Task: estimate the GGA-PBE result for Pt6Si2Ge (P-6, hexagonal) (remark: doubtful: the cell and its end members may not have kept one structure).
Answer: Pt2Ge–Pt2Si mixing energy (P-62m endmembers as reference) -7.817 meV atom⁻¹